Simulation summary

| compound | space group | case | method | result | experimental value |
|---|---|---|---|---|---|
| rhombohedral GaMg₂SbO₆ | R3 | - | DFT-r2SCAN | density 5.38 g cm⁻³; E_compound − E_competing phases 28 meV atom⁻¹; crystal binding energy relative to isolated atoms 4.87 eV per atom | - |
| beta-MnS | F-43m | - | r²SCAN+rVV10 | density 3.45 g cm⁻³; E_compound − E_competing phases -66 meV atom⁻¹; crystal binding energy relative to isolated atoms 4.37 eV per atom | density 3.271 g/cm³ (sphalerite, 298 K); MnS (Fm-3m): cohesive energy 773.7 kJ/mol (enthalpy of atomisation at 298 K) |
| tetragonal LaAgIn₅ intermetallic | P4/mmm | - | DFT-PBEsol | density 7.81 g cm⁻³; E_compound − E_competing phases 8 meV atom⁻¹; DOS at the Fermi level 0.46 per eV per atom | - |
| FeB-type NiY | - | spin polarisation off | DFT-r2SCAN | density 6.10 g cm⁻³; DOS at the Fermi level 0.696 per eV per atom | - |
| orthorhombic barium bismuth oxide Ba₅Bi₃O | Fmmm | - | DFT-r2SCAN | density 6.24 g cm⁻³; E_compound − E_competing phases 0 meV atom⁻¹; crystal binding energy relative to isolated atoms 3.78 eV per atom | - |
| trigonal In₂Mg₂SeS₄ | P3̄m1 | - | r²SCAN+rVV10 | density 3.91 g cm⁻³; E_compound − E_competing phases 55 meV atom⁻¹; crystal binding energy relative to isolated atoms 3.78 eV per atom | - |
| monoclinic silver bismuth oxide AgBiO₂ | P2₁/m | - | r²SCAN+rVV10 | density 8.34 g cm⁻³; E_compound − E_competing phases 26 meV atom⁻¹; crystal binding energy relative to isolated atoms 3.73 eV per atom | - |
| orthorhombic tantalum molybdenum telluride TaMoTe₄ | Pmn2₁ | - | optB86b-vdW | density 8.44 g cm⁻³; E_compound − E_competing phases 4 meV atom⁻¹; DOS at the Fermi level 0.40 per eV per atom | - |
| hexagonal vanadium ruthenium nitride V₂RuN | P6₃/mmc | - | DFT-r2SCAN | density 8.10 g cm⁻³; E_compound − E_competing phases 47 meV atom⁻¹; crystal binding energy relative to isolated atoms 5.90 eV per atom; DOS at the Fermi level 0.57 per eV per atom | - |
| orthorhombic lutetium iron carbide LuFeC₂ | Amm2 | - | DFT-r2SCAN | density 9.16 g cm⁻³; E_compound − E_competing phases 48 meV atom⁻¹; crystal binding energy relative to isolated atoms 6.32 eV per atom; DOS at the Fermi level 0.41 per eV per atom | - |
| monoclinic potassium tantalum oxide KTa₃O₈ | P2₁/c | - | DFT-r2SCAN | density 7.55 g cm⁻³; E_compound − E_competing phases 56 meV atom⁻¹; crystal binding energy relative to isolated atoms 6.94 eV per atom | - |
| monoclinic Sr₂CaB₂O₆ | C2/m | - | DFT-r2SCAN | density 4.01 g cm⁻³; E_compound − E_competing phases 4 meV atom⁻¹; crystal binding energy relative to isolated atoms 6.30 eV per atom | - |
| tetragonal TiCrSbO₆ | P4₂nm | - | r²SCAN+U | density 5.47 g cm⁻³; E_compound − E_competing phases 2 meV atom⁻¹ | - |
| rhombohedral Sc₂SiTe | R3̄m | - | DFT-r2SCAN | density 4.40 g cm⁻³; E_compound − E_competing phases 45 meV atom⁻¹; crystal binding energy relative to isolated atoms 4.81 eV per atom; DOS at the Fermi level 0.15 per eV per atom | - |
| trigonal GeSb₄S₄ | P3̄m1 | - | r²SCAN+rVV10 | density 5.04 g cm⁻³; E_compound − E_competing phases 100 meV atom⁻¹; crystal binding energy relative to isolated atoms 3.21 eV per atom; DOS at the Fermi level 0.03 per eV per atom | - |
| ZnGaPS | R3m | - | r²SCAN+rVV10 | density 4.16 g cm⁻³; E_compound − E_competing phases 25 meV atom⁻¹; crystal binding energy relative to isolated atoms 3.55 eV per atom | - |
| cubic ThMg₁₆Al₁₂ intermetallic | I4̄3m | - | DFT-r2SCAN | density 2.71 g cm⁻³; E_compound − E_competing phases 15 meV atom⁻¹; crystal binding energy relative to isolated atoms 2.70 eV per atom; DOS at the Fermi level 0.42 per eV per atom | - |
| trigonal diindium selenide (In₂Se) | P3̄m1 | - | HSE06+D3 | density 6.63 g cm⁻³; E_compound − E_competing phases 77 meV atom⁻¹ | In2Se (phase not stated): density 6.17 g/cm³ |
| ordered inverse spinel dimagnesium titanate | - | - | DFT-r2SCAN | density 3.55 g cm⁻³; E_compound − E_competing phases 5 meV atom⁻¹; crystal binding energy relative to isolated atoms 5.94 eV per atom | density 3.52 g/cm³ (tetragonal) |
| hexagonal YPdIn intermetallic | P6̄2m | - | DFT-r2SCAN | density 7.89 g cm⁻³; E_compound − E_competing phases -44 meV atom⁻¹; crystal binding energy relative to isolated atoms 4.44 eV per atom; DOS at the Fermi level 0.76 per eV per atom | - |
| tetragonal yttrium copper antimonide YCuSb₂ | P4/nmm | - | DFT-r2SCAN | density 7.19 g cm⁻³; E_compound − E_competing phases 0 meV atom⁻¹; crystal binding energy relative to isolated atoms 3.98 eV per atom; DOS at the Fermi level 0.30 per eV per atom | - |
| tetragonal LaIr₂Zn₂ intermetallic | I4/mmm | - | DFT-r2SCAN | density 11.46 g cm⁻³; E_compound − E_competing phases 78 meV atom⁻¹; crystal binding energy relative to isolated atoms 4.74 eV per atom; DOS at the Fermi level 0.52 per eV per atom | - |
| monoclinic RhSbAs | P2₁/c | - | r²SCAN+rVV10 | density 8.48 g cm⁻³; E_compound − E_competing phases -25 meV atom⁻¹; crystal binding energy relative to isolated atoms 4.44 eV per atom | density 8.55 g/cm³ (arsenopyrite, 298 K) |
| monoclinic Sc₄Te₅Se | C2/m | - | DFT-r2SCAN | density 5.12 g cm⁻³; E_compound − E_competing phases 92 meV atom⁻¹; crystal binding energy relative to isolated atoms 4.44 eV per atom; DOS at the Fermi level 0.16 per eV per atom | - |
| K3AsSe3 | P213 | - | r²SCAN+rVV10 | density 3.19 g cm⁻³; E_compound − E_competing phases -49 meV atom⁻¹; crystal binding energy relative to isolated atoms 3.06 eV per atom | - |
| cubic scandium antimonide Sc₄Sb₃ | I4̄3d | - | r²SCAN+rVV10 | density 5.53 g cm⁻³; E_compound − E_competing phases 13 meV atom⁻¹; crystal binding energy relative to isolated atoms 4.64 eV per atom; DOS at the Fermi level 0.38 per eV per atom | - |
| rhombohedral InPF₆ | R3̄ | - | r²SCAN+rVV10 | density 3.92 g cm⁻³; E_compound − E_competing phases 35 meV atom⁻¹; crystal binding energy relative to isolated atoms 4.07 eV per atom | - |
| rhombohedral zirconium telluride Zr₂Te₃ | R3̄ | - | DFT-r2SCAN | density 6.50 g cm⁻³; E_compound − E_competing phases 8 meV atom⁻¹; crystal binding energy relative to isolated atoms 4.71 eV per atom; DOS at the Fermi level 0.45 per eV per atom | - |
| tetragonal titanium manganese antimonide Ti₅MnSb₂ | I4/mcm | - | DFT-r2SCAN | density 6.31 g cm⁻³; E_compound − E_competing phases 4 meV atom⁻¹; crystal binding energy relative to isolated atoms 4.41 eV per atom; DOS at the Fermi level 0.93 per eV per atom | - |
| monoclinic erbium copper sulfide Er₅CuS₄ | C2/m | - | r²SCAN+rVV10 | density 8.36 g cm⁻³; E_compound − E_competing phases 18 meV atom⁻¹; DOS at the Fermi level 0.39 per eV per atom | - |
| half-Heusler NiScSb | - | - | r²SCAN+rVV10 | density 6.74 g cm⁻³; E_compound − E_competing phases -240 meV atom⁻¹; crystal binding energy relative to isolated atoms 4.97 eV per atom | - |
| SiTe | Cmc21 | - | rev-vdW-DF2 | density 4.58 g cm⁻³; E_compound − E_competing phases 42 meV atom⁻¹ | - |